Computed values

Crystal	Space group	lab value	Functional	Remark	Formation energy per atom [eV per atom]
Al4P3As	R3m	-	DFT-PBEsol	-	-0.5
KAlGe	P4/nmm	-	DFT-PBEsol	-	-0.2
Y2ScGaN4	R-3m	-	DFT (LDA)	-	-1.6
TaHfC2	R-3m	-	LAK	doubtful: it includes the strain energy of another functional's geometry	-0.9
RuAlN2	P-4m2	-	DFT (r2SCAN)	doubtful: it includes the strain energy of another functional's geometry	-0.4
AgIn	P3m1	-	DFT (r2SCAN)	-	0.0
BaAlSi	P-6m2	-	PBE+D3(BJ)	-	-0.4
palladium silicide	Fm-3m	Pd2Si (P-62m): formation enthalpy -240 kJ/mol (298 K)	DFT-PBE	-	-0.6
ZrTaSi2	R-3m	-	DFT (r2SCAN)	-	-0.4
T2-MgAl2C2	-	-	LAK	-	-0.2
ZrSi2N3	P-3m1	-	DFT-PBEsol	-	-0.7
KAsS2	R-3m	-	r2SCAN+rVV10	doubtful: it includes the strain energy of another functional's geometry	-0.7
HfZr2C3	P-3m1	-	DFT-PBEsol	-	-1.0
IrCuIn2	P4/mmm	-	PET-OMAD-S (machine-learned potential)	-	0.0
Ti4C3N	Pm-3m	-	DFT-PBEsol	-	-1.2
silver bismuth telluride	R-3m	-	revTPSS	doubtful: it includes the strain energy of another functional's geometry	-0.1
WC-type zirconium monotelluride	-	-	DFT-PBEsol	-	-1.0
TiTaVAl5	P4/mmm	-	r2SCAN+SOC	-	-0.4
ordered Hf0.75Zr0.25N	P-6m2	-	PBE+SOC	doubtful: it includes the strain energy of another functional's geometry	-1.7
WMoGe4	P4/mmm	-	PET-OMat-S (machine-learned potential)	-	0.0
InBNAs	R3m	-	PET-OMat-S (machine-learned potential)	-	-0.1
Ti2Cd	I4/mmm	-	DFT (LDA)	-	-0.1
RuCuAl4	I422	-	SevenNet-l3i5 (machine-learned potential)	-	-0.4
Zr2VCN2	P3m1	-	PET-MAD-S 1.6 (machine-learned potential)	-	-1.4
ruthenium diphosphide	Immm	-	DFT-PBEsol	-	-0.3
A15 Mo3Al	Pm-3n	-	PET-OMat-S (machine-learned potential)	-	-0.2
CuGeP2	I-42d	-	DFT (LDA)	-	-0.1
BaGaGeH	P3m1	-	MS2	-	-0.5
ilmenite cadmium metastannate	-	-	LAK	doubtful: it includes the strain energy of another functional's geometry	-1.8
fergusonite lanthanum niobate	-	-	DFT-PBE	doubtful: it includes the strain energy of another functional's geometry	-3.1
NiAg2Al	F-43m	-	DFT (LDA)	-	-0.1
carbon dioxide phase V	-	-	DFT-PBEsol	-	-1.0